Experimentally, In (phase not stated) has a mean surface energy of 0.674 J/m² (high temperature, printed temperature unit doubtful). Calculations on indium (space group P-6m2, #187) with r²SCAN+rVV10 (remark: with most of the surface rearranged) yield a ⟨γ⟩_Wulff of 0.52 J/m², a flatness of the Wulff construction of 1.02, an elongation of the equilibrium crystal habit of 1, a Wadell sphericity of the Wulff polyhedron of 0.98 and an E_f of a 5 nm nanoparticle of 0.123 eV per atom.
With r2SCAN, we obtain for Cu3NaGe4O12 (space group Im-3, #204) a formation energy from the elements of -1.43 eV per atom.
With r2SCAN, we obtain for CuLuO2 (space group R-3m, #166) a volumetric mass density of 7.69 g/cm3, an E_hull (compound itself excluded from the hull) of 31 meV per atom and a cohesive energy of the solid of 6.01 eV per atom.
With r2SCAN, we obtain for a Ga3Nb2Zr3B(11-20) slab (space group P6_3/mcm, #193) a surface energy σ of 1.95 J/m².
Calculations on Co2Hf2SbAs (space group I-42d, #122) with first-order quasi-harmonic phonons in HSE06 (with r²SCAN's k-mesh correction) yield a V(300 K) from first-order QHA with HSE06 of 17.14 Å³/atom and a fraction of the positive expansion contribution compensated by NTE modes (mode Grüneisen parameter γi < 0) at room temperature, calculated with HSE06 of 0.00 %.
With r2SCAN, we obtain for a Hf12N13(-1 3 1) slab (space group P-1, #2) a surface energy σ of 1.66 J/m².
Calculations on WMoO6 (space group P-6) with r²SCAN+U yield a magnetic moment per atom of 0.00 Bohr magnetons per atom.
With HSE06, we obtain for TiBaSi3O9 (space group P-6c2, #188) a theoretical energy gap of 5.04 eV.